DFT results

Formula; Symmetry; System; Method; WF [eV]
ZrTi2Al4; I4/mmm; (110)-oriented surface, outermost layer Al, subsurface 2 Ti; r²SCAN; 4.54
B2 YRh; Pm-3m; (100) surface, ending in half a plane of Y over Rh; r²SCAN; 2.30
Sr2Rh5B4; Fmmm; (111)-oriented surface, outermost layer Sr, subsurface B; r²SCAN; 2.51
Pt5ZnAs; P4/mmm; (101) surface, ending in Pt over Pt and ZnAs; r²SCAN; 5.02
Ca2MgRh4Ge3; P-4m2; (001) surface, ending in Ge over 2 Rh; r²SCAN; 4.95
rock-salt ScBi; Fm-3m; (110) surface, ending in half a plane of ScBi over ScBi; r2SCAN+rVV10; 4.24
Cu4P3Se4; P-1; (101) surface, ending in CuSe over P; r²SCAN; 5.14
SrNi2Al9; P6/mmm; (11-20)-oriented surface, outermost layer a half-occupied layer of Al, subsurface 2 Al and SrNi2Al3; r²SCAN; 4.36
PtCu3; Pm-3m; (100)-oriented surface, outermost layer PtCu, subsurface 2 Cu; r²SCAN; 5.22
Cu2SiTe3; Imm2; (011)-oriented surface, outermost layer Te, subsurface Si; r2SCAN+rVV10; 5.32
Ba3CrS5; P63/mcm; (11-20)-oriented surface, outermost layer S, subsurface 2 Ba; r²SCAN; 2.48
BaZn2Si2; I4/mmm; (101)-oriented surface, outermost layer a half-occupied layer of Ba, subsurface Zn; r²SCAN; 2.00